Compound, System, Method, Remark, Result
MoO2(acac)2* → MoO(acac)2* + O* on the Mo(321) surface carrying 5.4 adsorbed Si per nm², "1.67 nm² cell, acac: acetylacetonate", optB88-vdW//rev-vdW-DF2, the same calculation in rev-vdW-DF2 missed its lab check on clean surfaces' barriers, "E_TS − E_IS, with the adsorbed reactant as initial state 0.15 eV; TS energy vs. gas-phase reactant -3.95 eV"
reaction chd* → cyclo[CH2CHCHCHCHCH]* + H* on Ru(0001) precovered with 1.3 dmpd per nm², "1.59 nm² cell, chd: 1,3-cyclohexadiene, dmpd: 2,4-dimethylpentadienyl", RPBE//rev-vdW-DF2, -, "E_TS − E_IS, with the adsorbed reactant as initial state 0.28 eV"
reaction CH4* → CH3* + H* on Si-terminated tetragonal MoSi2(112) precovered with 6.5 CH3 per nm², slab area 1.24 × 10⁻¹⁴ cm² per cell, RPBE//rev-vdW-DF2, "the surface itself rearranges; the layer has a lower arrangement that the search missed; may include a further rebuilding of the surface; the reactant is unbound in this method, so this means little", "E_TS − E_IS, with the adsorbed reactant as initial state 2.56 eV"
the reaction Ni(CH2CHCH2)2* → Ni(CH2CHCH2)(CH2CHCH)* + H* on Si-terminated NiSi2(111) precovered with 15.6 Si per nm², 1.15 nm² cell, optB88-vdW//rev-vdW-DF2, "the same calculation in rev-vdW-DF2 missed its lab check on clean surfaces' barriers; the surface itself rearranges; the layer rearranges into a higher form than its reference, and a lower one may exist", "E_TS − E_IS, with the adsorbed reactant as initial state 0.86 eV; TS energy vs. gas-phase reactant -1.23 eV; ΔE_a,app (covered − clean), with gas-phase reference states 0.38 eV"
surface reaction Cu(CH3CH(CH3)NC(CH2)NCH(CH3)CH3)(ad) → Cu(ad) + CH3CH(CH3)NC(CH2)NCH(CH3)CH3(ad) on Al/Cu-terminated η2-CuAl (001) in the b < c < a axis convention, -, rev-vdW-DF2, this method missed its lab check, "E_TS − E_IS, with the adsorbed reactant as initial state 0.97 eV"
surface reaction SiHCl3* → SiCl3* + H* on the (110) face of CsCl-type RuSi with mixed Ru–Si termination and 16.5 preadsorbed Ru per nm², slab area 0.97 × 10⁻¹⁴ cm² per cell, r²SCAN+rVV10//rev-vdW-DF2, the same calculation in rev-vdW-DF2 missed its lab check on clean surfaces' barriers; the program warned about an electronic state; an adsorbed state may be short-lived; it may split as it lands; the saddle is mainly another motion than the bond's breaking, "E_TS − E_IS, with the adsorbed reactant as initial state 0.13 eV"
"SiH4* → SiH3* + H* on Br-precovered, Si-terminated NbSi2(10-12) (6.5 Br/nm²)", slab area 1.53 × 10⁻¹⁴ cm² per cell, RPBE//rev-vdW-DF2, "the surface itself rearranges; the reactant is unbound in this method, so this means little", "E_TS − E_IS, with the adsorbed reactant as initial state 1.08 eV"
"surface reaction SiHCl3* → SiCl3* + H* over IrSi(011), Si-terminated, axes b < a < c, with a preadsorbed Ir density of 19.1 per nm²", slab area 1.57 × 10⁻¹⁴ cm² per cell, r²SCAN+rVV10//rev-vdW-DF2, the same calculation in rev-vdW-DF2 missed its lab check on clean surfaces' barriers; the surface itself rearranges; it may split as it lands; further bonds break past the saddle, "E_TS − E_IS, with the adsorbed reactant as initial state 0.29 eV"